- TlBiSe<sub>2</sub> (thallium bismuth selenide) (R3m): HSE lowest zone-center optical phonon frequency (negative if imaginary) 37.80 1/cm